Compound & System & Method & Remark & Result \\
\hline
alpha-germanium & As$_\text{Ge}$, defect charge +1, carrier-phonon scattering not included & PBEsol (partly with r2SCAN force constants) + T-matrix and Boltzmann transport & the same calculation in r2SCAN missed its lab check on dopants that give free carriers; the host's gap nearly or wholly closes in this functional & threshold defect concentration (10% decrease in lattice thermal conductivity κ$_{lat}$, 300 K) 3.3e+20 per cm³ \\
Si(100)-(2×1):H with one H per dimer atom & reaction Si-H* + SnCl4 → Si-Cl* + SnHCl3, slab cell with a surface area of 1.18 nm² & r2SCAN+rVV10 & not checked against measurements & reaction energy with the products still adsorbed, referenced to the separated reactants -0.49 eV; reaction energy from the separated reactants to the separated products -0.19 eV; gaseous product desorption energy 0.30 eV \\
HCOOH(a) → CHOH(a) + O(a) on the Mo(110) surface with a preadsorbed fluorine density of 10.7 atoms/nm² & lateral cell area: 1.12 nm² & r2SCAN+rVV10//rev-vdW-DF2 & the same calculation in rev-vdW-DF2 missed its lab check on clean surfaces' barriers; the layer has a lower arrangement that the search missed; the layer rearranges into a higher form than its reference, and a lower one may exist; the barrier may be far too high, as the top wasn't joined to the reactant; any barrier to entering the layer is left out; no saddle, as the path falls straight to the products & maximum energy along the proposed reaction path, relative to the gas-phase reactant -1.16 eV \\
surface decomposition of CH$_3$NCH$_2$* to CH$_3$NCH* + H* on the Si termination of TiSi$_2$(111) in the C54 phase & - & RPBE//rev-vdW-DF2 & - & reaction barrier measured from the adsorbed reactant 0.99 eV; E$_a$,app (from the gas-phase reactant) 0.22 eV \\